Crystal; Space group; Case; Method; Remark; Result; measured
ordered Ge₀.₄Si₀.₆; R3m; aluminum atom occupying a silicon lattice site (Al_Si) (site 5 of 6), 1 of 24 replaced; LDA; doubtful: it includes the strain energy of another functional's geometry; substitutional energy 0.43 eV; -
rock-salt InN(001) slab; -; 4.7 Å thin film; PBE+D3; -; E_vac − EF 4.32 eV; -
TiP-type ZrAs; P63/mmc; (11-20) surface, 7.6 Å film; r²SCAN; -; E_vac − EF 4.02 eV; -
Ba₃SSe₂; P6̄m2; neutral selenium self-interstitial (Seᵢ), periodic cell with 36 atoms; RPBE; -; "calculated largest energy gap near the Fermi level 1.739 eV; calculated ε(lowest unoccupied) − ε(highest occupied) 1.739 eV"; -
Ta₂O₅(010) slab; Cmmm; 13.1 Å thin film; GGA-PBE; -; VBM depth below vacuum 5.61 eV; -
SnSiO4; Cmmm; -; r2SCAN+D3(BJ); -; calculated bandgap energy 2.85 eV; -
Ta2VC3; I4/mmm; (110) surface, 4.4 Å film; LDA; doubtful: it includes the strain energy of another functional's geometry; surface formation energy 2.22 J/m²; -
CrMo₃N₄; P6̄m2; -; r²SCAN; doubtful; mean density of states in a window of roughly ±0.2 eV centred on EF 0.500 states/eV per atom; -
TaSiC2; P3m1; N substituting for C (next to 3 Si and 1 Ta), under +4.5% of biaxial strain in the (0001) plane (on the ordered crystal's own axes), 12.5% N; GGA-PBE; -; "lattice parameter along the a axis 3.365 Å; c-axis lattice parameter 5.320 Å; average distance from the dopant site to its 4 nearest neighbors 2.045 Å; volumetric strain based on volume per atom -1.509 %"; -
HfCo; -; slab model of the (110) surface, with a thickness of about 9 Å; GGA-PBEsol; -; E_vac − EF 3.98 eV; -
ordered Mg₀.₆Zn₀.₄O(100) slab; C2/m; 4.3 Å thin film; TPSS; -; E_vac − EF 5.07 eV; -
Mg₃P₂(111) slab; Pn3̄m; 13.8 Å thin film; HSE06@PBE; -; calculated bandgap energy 2.06 eV; bulk Mg3P2 (Ia-3): band gap 1.6 eV (approximate value)
Al₃Zn₂(010) slab; Immm; 14.2 Å thin film; PET-MAD-S 1.6 (machine-learned potential); -; surface formation energy 1.07 J/m²; -
graphite (C); P6₃/mmc; neutral monovacancy (V_C) (site 1 of 2), 48-atom host supercell, chemical potentials taken from the elemental phases; SCC-DFTB+LJ (tight binding); doubtful: it includes the strain energy of another functional's geometry; defect formation enthalpy ΔHf 8.33 eV; -
W3MoGeSi7; Pm; -; LAK; -; mean density of states in a window of roughly ±0.4 eV centred on EF 0.096 states/eV per atom; -
Al₃Mg₆BS₁₂; Pm; -; GGA-PBE; -; E_f -1.17 eV atom⁻¹; -